First-principles data

Task: estimate the optB86b-vdW result for a 5-layer stack of BN in Ab Bc Ab Ca Ac stacking (stacking order: bottom → top, anions: uppercase) (remark: not checked against measurements).
Answer: interlayer spacing between layers 1 and 2 from the bottom (nearest atomic planes) 3.258 Å, interlayer spacing between layers 2 and 3 from the bottom (nearest atomic planes) 3.249 Å, interlayer spacing between layers 3 and 4 from the bottom (nearest atomic planes) 3.247 Å and interlayer spacing between layers 4 and 5 from the bottom (nearest atomic planes) 3.271 Å